compound	space group	case	functional	remark	surface energy [J/m²]
TaHf5C6(0 1 0) surface	C2/m, monoclinic	14.6 Å film	GGA-PBEsol	-	3.80
In3AuCo(11-20) surface	P3m1, trigonal	6.7 Å film	HISS	doubtful: it includes the strain energy of another functional's geometry	0.98
Pd7ZrAs2(1 0 0) surface	I4/mmm, tetragonal	4.0 Å film	PET-OMat-S (machine-learned potential)	-	1.19
L21 GaCu2Sc(1 1 0) surface	-	8.6 Å film	PET-OMAD-S (machine-learned potential)	-	1.43
Nb3Al8	C2/m	(100) surface, 4.6 Å film	r²SCAN	-	1.95
GaCoZr(10-10) surface	P-62m, hexagonal	13.9 Å film	GGA-PBEsol	-	2.11
CuPt2(0 0 1) surface	Pnma, orthorhombic	8.1 Å film	HSE	doubtful: it includes the strain energy of another functional's geometry	1.70
BaLaNO	R3m	(11-20) surface, 11.3 Å film	GGA-PBEsol	-	0.81
HgTi2Br4(0 1 0) surface	C2/m, monoclinic	8.6 Å film	PET-OMat-S (machine-learned potential)	-	0.18
Pt2Ag3	P42/m	(110) surface, 8.9 Å film	GGA-PBEsol	-	1.79
Al5Sc4Ba(1 0 1) surface	P4/mmm, tetragonal	13.6 Å film	r²SCAN	-	1.26
Zn6Au2Pd(1 0 0) surface	C2/m, monoclinic	8.3 Å film	r²SCAN	-	1.20